r2SCAN+rVV10 run on C₁₀H₁₂BrNO₂ [P2₁] finished: CBM effective mass = 8.30 mₑ
r²SCAN run on LaCrAl₅ [P4/mmm] finished: volume = 20.2 A^3/atom
r²SCAN run on Mn₈Si₂B₃ [Pmmn] finished: first-neighbor distance r(B–B) = 1.78 Å, d_NN(Mn–B) = 2.06 Å, d_NN(Mn–Si) = 2.43 Å
r2SCAN+U run on NiInO₃ [Pnma] finished: volume magnetization μ_0M = 0.23 T, spin polarization at the Fermi level = 100 %
r2SCAN+rVV10 shifted to the HSE06 gap run on BaMg₅Bi₄ [P3̄m1] finished: zero-frequency electronic refractive index = 3.62, high-frequency relative permittivity = 13.1, index of refraction at 589 nm = 4.51, long-wavelength refractive-index anisotropy = 0.175, birefringence at 589 nm = 0.559, direct absorption onset at α = 1 μm⁻¹ = 0.87 eV
r²SCAN run on Sc₃CoAl₃Sn₂ [P6̄2m] finished: occupation n_5s per Sn atom = 1.3, Sn 5s-band center vs. E_F (occupied states) = -8.29 eV, occupation n_5p per Sn atom = 3.2, Sn 5p-band center vs. E_F (occupied states) = -3.10 eV
r2SCAN+U run on Ag₂Ni₃(HPO₄)(PO₄)₂ [Ima2] finished: conduction-band density-of-states effective mass = 0.53 mₑ, effective conduction band density of states (300 K) = 9.8e+18 cm⁻³, energy distance to the next-lowest conduction band with the same spin orientation = 0.38 eV, hole effective mass = 2.8 mₑ, effective hole mass for density of states calculations = 4.1 mₑ, effective density of states for holes at T = 300 K = 2.1e+20 cm⁻³
r²SCAN run on La3Cu2In [P4/mmm] finished: ΔH_f = -0.28 eV per atom
r²SCAN run on BaRh₃Ge₂ [Imma] finished: unscreened plasma frequency = 3.72 eV, root-mean-square Fermi velocity = 5.57 ×10⁵ m/s, product of resistivity and mean free path = 20.9 ×10⁻¹⁶ Ω m², minimum plasma frequency = 2.44 eV, Drude plasma energy (maximum over directions) = 5.41 eV, electrical resistivity times electron mean free path (ρ·λ) for transport along the best axis = 10.4 ×10⁻¹⁶ Ω m²
r²SCAN run on La₂Ag₄InAl₃ [P4̄m2] (remark: metallic, and in good metals electrons carry most of the heat) finished: Pugh ratio (K/G) = 2.58, v_l = 4.21 km s⁻¹, transverse wave speed c_T = 2.13 km s⁻¹, Debye sound velocity v_D = 2.39 km s⁻¹, Debye temperature θ_D = 253 K, κ_ph,min = 0.60 W/m-K
r²SCAN run on Sc6RuGe2 [P-62m] finished: ħω_p (intraband, unscreened) = 1.69 eV, lowest principal unscreened plasma frequency = 1.39 eV, lowest plasmon energy ħω_pl = 14.65 eV, percentage of solar radiation absorbed by an opaque slab = 48 %, daylight transmission at 10 nm thickness = 27 %, hyperbolic bandwidth = 0.00 eV
r²SCAN run on YNb₂Fe₉ [R3̄m] finished: Y 4d projected DOS at the Fermi level (states/eV per Y atom) = 0.25, Nb 4d projected DOS at the Fermi level (states/eV per Nb atom) = 1.04, Fe 3d projected DOS at the Fermi level (states/eV per Fe atom) = 0.40